Within r2SCAN+rVV10, MnGa2Te3S (space group P1) (at 300 K) is found to have a median mean free path Λ of thermal energy carriers of 88 nm, a median speed of heat-carrying phonons of 1.8 km/s and a median relaxation time τ of the heat carriers of 43 ps. Zr5Sb3As (space group P63/mcm) was studied in r2SCAN, where its a-axis plasma energy equals 2.9 eV and its plasma frequency ωp along c equals 3.8 eV.